Simulation summary

Mg₂Si₂AsP₃ (space group No. 5)
functional: HSE06
calculated minimum direct band gap: 1.93 eV
calculated energy gap including spin-orbit interaction: 1.91 eV
mass per unit volume: 2.64 g/cc
E_compound − E_competing phases: 3 meV/atom

AgCuHgGeS₄ (space group No. 82)
functional: HSE06
calculated minimum direct band gap: 1.32 eV

Ca₂Zr₂O₅Cl₂ (space group No. 139)
functional: HSE06
calculated minimum direct band gap: 5.96 eV
calculated energy gap including spin-orbit interaction: 5.59 eV

In₂TeSe (space group No. 187)
functional: HSE06
calculated minimum direct band gap: 0.76 eV
calculated energy gap including spin-orbit interaction: 0.63 eV